crystal; space group; case; theory; defect formation enthalpy ΔH_f [eV]
Mg4IrCu intermetallic; P4/mmm, tetragonal; neutral carbon in an interstitial position, 24-atom supercell, referenced to the pure elements; DFT (PBEsol); 1.65